the reaction SiH3Cl* → SiH2Cl* + H* on Ru/Si-terminated CsCl-type RuSi(110) precovered with 6.2 CO per nm², 0.97 nm² cell
functional: harmonic transition-state theory on optB88-vdW//rev-vdW-DF2
remark: the same calculation in rev-vdW-DF2 missed its lab check on clean surfaces' barriers; it may split as it lands
log₁₀ of the forward rate constant k$_f$ (s⁻¹) at 200 °C: 6.6
log₁₀ of the forward rate constant k$_f$ (s⁻¹) at 300 °C: 7.7
log₁₀ of the forward rate constant k$_f$ (s⁻¹) at 400 °C: 8.5

reaction N2* → 2 N* on Si-terminated tetragonal WSi2(112) precovered with 14.5 Si per nm², 1.24 nm² of surface per periodic cell
functional: rev-vdW-DF2
remark: this method missed its lab check on clean surfaces' barriers; the surface itself rearranges; the layer rearranges into a lower form than its reference; an adsorbed state may be short-lived; the barrier may be far too high, as the path may not begin at the reactant's lowest pose; the search may have missed a lower arrangement of the layer
reaction barrier measured from the adsorbed reactant: 1.00 eV

reaction Co(EtCp)2* + H* → Co(EtCp)* + EtCpH* on Co/Si-terminated CoSi2(110), EtCpH: 1-ethylcyclopentadiene
functional: harmonic transition-state theory on rev-vdW-DF2
remark: this method missed its lab check on barriers; DFT didn't follow the whole path
common logarithm of the rate constant of the forward reaction in s⁻¹ per site, at 200 °C and unit coverages: -3.8
common logarithm of the rate constant of the forward reaction in s⁻¹ per site, at 300 °C and unit coverages: -0.9
common logarithm of the rate constant of the forward reaction in s⁻¹ per site, at 400 °C and unit coverages: 1.1
log10(k$_{rev}$/s⁻¹) at 300 °C, per site at unit coverages: -14.7

Mo(C$_6$H$_6$)$_2$* → Mo(cyclo[CCHCHCHCHCH])(C$_6$H$_6$)* + H* on Mo(321) with 1.2 C$_6$H$_6$ per nm² already adsorbed, 1.67 nm² of surface per periodic cell
functional: RPBE//rev-vdW-DF2
remark: DFT didn't follow the whole path
E$_{TS}$ relative to the gas-phase reactant: -0.47 eV

isolated slab with 6 metal-atom layers built from bulk ferroelectric Pca21 HfO$_2$ in the (001) orientation, polarization along c, 1×2 surface cell, positive and negative polar surfaces bearing 2 OH⁻ and 2 H⁺ respectively, Al-doped (2 on Hf sites, with 1 O vacancy, per 52 Å² cell), dopants in the surface cation layer on the negative side
functional: r2SCAN+rVV10
remark: not checked against measurements
average bond-vector distortion on doping, cation layer 1 counted from the P⁺ face: 0.00 Å
average bond-vector distortion on doping, cation layer 2 counted from the P⁺ face: 0.00 Å
average bond-vector distortion on doping, cation layer 3 counted from the P⁺ face: 0.01 Å
average bond-vector distortion on doping, cation layer 4 counted from the P⁺ face: 0.04 Å
average bond-vector distortion on doping, cation layer 5 counted from the P⁺ face: 0.20 Å
average bond-vector distortion on doping, cation layer 6 counted from the P⁺ face: 0.72 Å

a-InGaO (In:Ga = 1:2), O atom (bonded to 1 In and 2 Ga; 2.88 Å from the defect) at an O vacancy holding one H (charge -1; as H on metal; the missing O was bonded to 3 Ga; nearest metals Ga at 1.9 Å, Ga at 2.1 Å, Ga at 2.4 Å, Ga at 2.7 Å and Ga at 3.4 Å)
functional: DFT-r2SCAN
remark: not checked against measurements; a learned potential made the glass; it may ionize in a larger cell; metals trap two of the electrons, and in HSE06 such forms are almost never as stable as charge +1; without the cell's charged background, about 0.2 eV higher per unit of positive charge; with the core hole its sign may differ
O 1s XPS binding energy shift (initial-state approximation) referenced to the mean of all O sites in the defect-free film: -0.26 eV
defect-induced initial-state shift in the O 1s binding energy of the same atom: -0.41 eV

diffusion of the pair of substitutional Ta and a vacancy on Si sites in bulk tetragonal MoSi2
functional: DFT-r2SCAN
remark: this method missed its lab check
energy barrier for migration: 1.23 eV

F-terminated Ge(100)-(2×1) (one F per dimer atom), etch step F2(g) → F (on a further Ge and a further Ge) + F (on the site's own Ge), with the surface's Ge-Ge parted (the first reaction of F2 near the Ge-Ge back bond of (*Ge)GeF3; once the site has reacted with 2 F2), computational cell spanning 1.28 nm² in the surface plane
functional: r2SCAN+rVV10
remark: this method missed its lab check on barriers; another bond may react more easily; no saddle was found
ΔE‡ relative to the initial state of the path: 0.00 eV